DFT results

Formula & Space group & System & Method & Distance from the Re atom to its nearest neighbour, P (charge +2) [Å] & Displacement of the Re atom from the lattice site (charge +2) [Å] & Distance from the Re atom to its nearest neighbour, P (charge +1) [Å] & Displacement of the Re atom from the lattice site (charge +1) [Å] & Distance from the Re atom to its nearest neighbour, P (charge 0) [Å] & Displacement of the Re atom from the lattice site (charge 0) [Å] \\
\hline
GaAl$_{3}$P$_{4}$ & P$\bar{4}$3m & Re$_{Al}$ center, atomically ordered alloy & DD-RSH-CAM & 2.30 & 0.02 & 2.30 & 0.01 & 2.30 & 0.01 \\